First-principles data

compound  symmetry  case  functional  remark  result
Ru2BaO6  P-31m  point defect Cl_O, Cl doping level: 5.56%  mTASK  doubtful: the average over energy may be far from the value at the Fermi level itself, and can even change the other way  electronic density of states near the Fermi level (within about 0.4 eV) 0.530 states/eV per atom
AuPd5Sb  P4/mmm  -  PBEsol  -  electronic density of states near the Fermi level (within about 0.4 eV) 0.570 states/eV per atom
Sn3Si4C3  Cm  -  OFR2  -  electronic density of states near the Fermi level (within about 0.4 eV) 0.188 states/eV per atom
rock-salt ZrC  Fm-3m  Co substituting for Zr, 1 in 16  HSE06  -  electronic density of states near the Fermi level (within about 0.4 eV) 0.150 states/eV per atom
Zn4Cu11CdAu16  C2/m  -  HSE06  doubtful  electronic density of states near the Fermi level (within about 0.4 eV) 0.255 states/eV per atom
orthorhombic CuSrO2  -  point defect Mn_Cu, 1 of 8 replaced  HSE06  -  electronic density of states near the Fermi level (within about 0.4 eV) 0.055 states/eV per atom; max. atomic spin moment ms 3.473 Bohr magnetons
CoCuIn  Cmcm  Fe substituting for Co, 1 in 8  HSE12s  -  electronic density of states near the Fermi level (within about 0.4 eV) 0.234 states/eV per atom; spin polarisation in the vicinity of the Fermi level -2.35 %; net μ_spin per cell 1.556 Bohr magnetons; max. atomic spin moment ms 3.506 Bohr magnetons
cubic perovskite BaMoO3  Pm-3m  Ge substituting for Mo, 14.3% Ge  r2SCAN  -  electronic density of states near the Fermi level (within about 0.4 eV) 0.334 states/eV per atom
HfCuP2  P4/nmm  point defect Zn_Cu, 1 of 8 replaced  r2SCAN  -  electronic density of states near the Fermi level (within about 0.4 eV) 0.272 states/eV per atom
V4CaO10  Pm  -  r2SCAN  -  electronic density of states near the Fermi level (within about 0.4 eV) 0.188 states/eV per atom; spin polarisation in the vicinity of the Fermi level 40.57 %; max. atomic spin moment ms 0.616 Bohr magnetons
Sn2FeSr3O9  P-3m1  -  PBEsol+SOC  -  electronic density of states near the Fermi level (within about 0.4 eV) 0.244 states/eV per atom; max. atomic spin moment ms 3.161 Bohr magnetons; largest orbital moment magnitude on any atom 0.011 Bohr magnetons
AlY4Cl5  P-1  neutral point defect Al_i, periodic cell with 30 atoms  HISS  -  electronic density of states near the Fermi level (within about 0.4 eV) 0.294 states/eV per atom
Al3PtTaTi  Amm2  -  HSE06  -  electronic density of states near the Fermi level (within about 0.4 eV) 0.327 states/eV per atom
NbBaP2O8  C2/m  -  rMS-RPBEl  -  electronic density of states near the Fermi level (within about 0.4 eV) 0.416 states/eV per atom
AlRh3La2  R-3m  -  HSE06  -  electronic density of states near the Fermi level (within about 0.4 eV) 0.310 states/eV per atom
Al4Pd3Mn  P4/mmm  -  BEEF-vdW  -  electronic density of states near the Fermi level (within about 0.4 eV) 0.486 states/eV per atom; spin polarisation in the vicinity of the Fermi level -34.74 %; max. atomic spin moment ms 1.437 Bohr magnetons